Calculated properties

crystal & symmetry & system & functional & remark & result \\
\hline
triclinic Nb$_2$WMoSe$_8$ & P1 & - & rVV10 & - & D(E) averaged from about 0.4 eV below to about 0.4 eV above E$_F$ 0.563 states/eV per atom \\
SrAl & Cmcm & - & r2SCAN+D3(BJ)-ATM & - & D(E) averaged from about 0.4 eV below to about 0.4 eV above E$_F$ 0.699 states/eV per atom \\
trigonal HfPt$_4$S$_2$Se$_8$ & P$\bar{3}$m1 & P substituting for Se (PSe) (site 1 of 4), doped with 3.12% phosphorus & rVV10 & - & D(E) averaged from about 0.4 eV below to about 0.4 eV above E$_F$ 0.221 states/eV per atom \\
Ba2AgAuAs2 & P-6m2 & neutral Au vacancy, 24-atom cell & HSE06 & - & D(E) averaged from about 0.4 eV below to about 0.4 eV above E$_F$ 0.171 states/eV per atom \\
tetragonal Cs$_4$PtO$_4$ & I4/m & F substituting for O (FO), 1 out of 16 & r2SCAN+D3(BJ) & - & D(E) averaged from about 0.4 eV below to about 0.4 eV above E$_F$ 0.684 states/eV per atom \\
Cr3Si-type trimolybdenum silicide & - & Pb substituting for Si (PbSi), 1 out of 8 & vdW-DF-cx & - & D(E) averaged from about 0.4 eV below to about 0.4 eV above E$_F$ 0.505 states/eV per atom \\
Fe2AlB2 & Cmmm & Mn substituting for Fe, 1 in 10 & r2SCAN & - & D(E) averaged from about 0.4 eV below to about 0.4 eV above E$_F$ 0.253 states/eV per atom; electron spin polarization in an energy window around E$_F$ 28.86 %; total magnetization of the cell 14 Bohr magnetons; maximum site-projected spin moment 1.546 Bohr magnetons \\
MgPdNiIn & F-43m & Cu substituting for Pd, 25% Cu & PBEsol & - & D(E) averaged from about 0.4 eV below to about 0.4 eV above E$_F$ 0.476 states/eV per atom \\
trigonal PtAgF$_6$ & P$\bar{3}$1c & - & MS-B86bl & - & D(E) averaged from about 0.4 eV below to about 0.4 eV above E$_F$ 0.729 states/eV per atom \\
tetragonal La$_2$MnPt$_3$As$_4$ & P$\bar{4}$m2 & neutral vacant As site (VAs) (site 2 of 3), 30-atom supercell & PBEsol & not the ground state & D(E) averaged from about 0.4 eV below to about 0.4 eV above E$_F$ 0.508 states/eV per atom; electron spin polarization in an energy window around E$_F$ -23.61 %; total magnetization of the cell 11.89 Bohr magnetons; maximum site-projected spin moment 3.535 Bohr magnetons \\
rhombohedral WMo$_7$ & R$\bar{3}$m & Nb substituting for Mo (NbMo) (site 1 of 3), 1 out of 28 & r2SCAN+rVV10 & - & D(E) averaged from about 0.4 eV below to about 0.4 eV above E$_F$ 0.568 states/eV per atom \\
orthorhombic Ti$_3$SiO & Cmcm & - & HSE06 & - & D(E) averaged from about 0.4 eV below to about 0.4 eV above E$_F$ 0.295 states/eV per atom \\
copper molybdate-III & - & vanadium substituting for Cu, 1 out of 4 & PBEsol & not the ground state; doubtful & D(E) averaged from about 0.4 eV below to about 0.4 eV above E$_F$ 0.374 states/eV per atom; total magnetization of the cell 0.002 Bohr magnetons \\
tetragonal Hf$_{11}$CdSi$_8$ & I4/m & - & WC & - & D(E) averaged from about 0.4 eV below to about 0.4 eV above E$_F$ 0.536 states/eV per atom \\
OsSi & Pm-3m & Ru substituting for Os, 1 in 16 & rMS-RPBEl & - & D(E) averaged from about 0.4 eV below to about 0.4 eV above E$_F$ 0.140 states/eV per atom \\
Si8CGe7 & Pm & Ga substituting for Si (site 3 of 8), 1 in 16 & HISS & - & D(E) averaged from about 0.4 eV below to about 0.4 eV above E$_F$ 0.105 states/eV per atom \\
trigonal TaWC & P$\bar{3}$m1 & neutral vacant C site (VC) (next to 6 Ta), 48-atom supercell & r2SCAN & - & D(E) averaged from about 0.4 eV below to about 0.4 eV above E$_F$ 0.408 states/eV per atom \\
tetragonal UFeC$_2$ & P4/nmm & Zr substituting for U (ZrU), 1 out of 8 & r2SCAN+SOC & - & D(E) averaged from about 0.4 eV below to about 0.4 eV above E$_F$ 0.986 states/eV per atom \\
tetragonal MgV$_2$O$_4$ & I4$_1$/amd & Cr substituting for vanadium ($\mathrm{Cr_{V}}$), 1 out of 8 & r2SCAN & doubtful: the cells may differ in a second way, such as a distortion that only some of them made, so their differences needn't come from the stated change & D(E) averaged from about 0.4 eV below to about 0.4 eV above E$_F$ 0.182 states/eV per atom \\
tetragonal SrCa$_2$LaIr & P4/mmm & Sc substituting for Sr (ScSr), doped with 25% scandium & r2SCAN & - & D(E) averaged from about 0.4 eV below to about 0.4 eV above E$_F$ 0.754 states/eV per atom \\
Ta4Mo3Ir & Pmmm & Hf substituting for Ta (next to 4 Ir and 4 Mo), 12.5% Hf & r2SCAN & doubtful: the average over energy may be far from the value at the Fermi level itself, and can even change the other way & D(E) averaged from about 0.4 eV below to about 0.4 eV above E$_F$ 0.548 states/eV per atom \\
Ta5VSn2 & P-4m2 & Mn substituting for V, 1 in 4 & LDA & - & D(E) averaged from about 0.4 eV below to about 0.4 eV above E$_F$ 1.031 states/eV per atom; electron spin polarization in an energy window around E$_F$ -6.79 %; total magnetization of the cell 1.734 Bohr magnetons; maximum site-projected spin moment 2.139 Bohr magnetons \\
TaSn3S6Se2 & - & neutral S vacancy (site 3 of 6) in a sheet, 36-atom cell & PBEsol & - & D(E) averaged from about 0.4 eV below to about 0.4 eV above E$_F$ 0.250 states/eV per atom \\
tetragonal TiTaNbRh & P4mm & Au substituting for Rh (AuRh), doped with 12.5% gold & optB86b-vdW & - & D(E) averaged from about 0.4 eV below to about 0.4 eV above E$_F$ 0.839 states/eV per atom \\